| crystal | symmetry | method | remark | E_f [eV per atom] |
|---|---|---|---|---|
| chalcopyrite copper aluminum diselenide | - | HSE06+D3(BJ) | doubtful: it includes the strain energy of another functional's geometry | -0.75 |
| AgAsSe | Pnma, orthorhombic | SOGGA | - | 0.02 |
| ordered PbS0.75Se0.25 | R3m, rhombohedral | DFT-r2SCAN | - | -0.56 |
| CaMgSe2 | R-3m, rhombohedral | PBEsol+D3(BJ) | - | -1.68 |
| TaNbSiGe | Pmm2 | DFT-PBEsol | - | -0.32 |
| In2Ga2AlSb5 | R3m | r²SCAN+D3(BJ)+SOC | - | -0.19 |
| LaCN2F | Cmcm, orthorhombic | DFT-PBEsol | - | -1.76 |
| TaIrNiZn | I-4m2 | SevenNet-l3i5 (machine-learned potential) | - | -0.40 |
| Sc3Ir3Co3Al2In | Imm2, orthorhombic | PET-OMat-S (machine-learned potential) | - | -0.65 |
| BaYAgTe3 | Cmcm, orthorhombic | DFT-PBEsol | - | -1.28 |
| Rb2MgThSe4 | P2/m | DFT-r2SCAN | - | -1.71 |
| W4Cu3 | P6/mmm, hexagonal | DFT-PBEsol | - | 0.29 |